DFT results

compound  symmetry  system  method  remark  result
KAlMo2O8(0001) surface  No. 164  -  band alignment (HSE06, as a correction to r2SCAN+rVV10)  -  limiting barrier from CdTe by HSE06 1.72 eV; barrier for holes from CdTe by HSE06 at the most stable face 1.72 eV; barrier for electrons from CdTe by HSE06 at the most stable face 2.11 eV
LiGaMo2O8  P-1  (10-1) surface  band alignment (HSE06, as a correction to r2SCAN+rVV10)  about 0.5 eV less on a face of like energy  limiting barrier from CdTe by HSE06 -0.25 eV; barrier for electrons from CdTe by HSE06 at the most stable face -0.25 eV